{"formula": "tetragonal niobium monohydride", "sg": "#139", "case": "Sb replacing Nb, substituted fraction x = 1/16", "xc": "DFT-r2SCAN", "cell length a [Å]": 3.150, "c [Å]": 4.095, "mean dopant–neighbour distance over the 2 closest atoms [Å]": 2.248, "relative change in volume per atom [%]": 0.994}
{"formula": "antifluorite lithium telluride", "sg": "#225", "case": "As replacing Te, dopant: As, 12.5%", "xc": "DFT-PBEsol", "cell length a [Å]": 6.391, "mean dopant–neighbour distance over the 8 closest atoms [Å]": 2.648, "relative change in volume per atom [%]": -2.625}
{"formula": "orthorhombic Mo3ReSe8", "sg": "#25", "xc": "PBE+D3(BJ)", "cell length a [Å]": 3.254, "cell length b [Å]": 12.75, "c [Å]": 5.674}
{"formula": "orthorhombic Li4Fe4PAs3", "sg": "#38", "xc": "DFT-PBEsol", "cell length a [Å]": 3.713, "cell length b [Å]": 7.429, "c [Å]": 12.01}
{"formula": "InGaPAs", "sg": "Pm", "case": "Ge substituting for As (site 2 of 3), 1 in 6", "xc": "DFT-PBE", "cell length a [Å]": 5.946, "cell length b [Å]": 4.074, "c [Å]": 12.39, "mean dopant–neighbour distance over the 4 closest atoms [Å]": 2.575, "relative change in volume per atom [%]": 0.070}
{"formula": "rhombohedral CdHg6Se2Te5", "sg": "#160", "case": "Sb replacing Te (site 5 of 5), dopant: Sb, 6.67%", "xc": "DFT-PBE", "cell length a [Å]": 4.620, "c [Å]": 79.38, "mean dopant–neighbour distance over the 4 closest atoms [Å]": 2.766, "relative change in volume per atom [%]": -0.330}
{"formula": "trigonal Hg2SSe", "sg": "#156", "case": "Sb replacing Hg (next to 1 S and 3 Se), substituted fraction x = 1/16", "xc": "DFT-r2SCAN", "cell length a [Å]": 4.270, "c [Å]": 14.33, "mean dopant–neighbour distance over the 4 closest atoms [Å]": 2.779, "relative change in volume per atom [%]": 1.814}
{"formula": "α-quartz SiO2", "sg": "P3221", "case": "Ga substituting for Si, 16.7% Ga", "xc": "DFT-PBEsol", "cell length a [Å]": 5.016, "c [Å]": 5.548, "mean dopant–neighbour distance over the 4 closest atoms [Å]": 1.822, "relative change in volume per atom [%]": 3.433}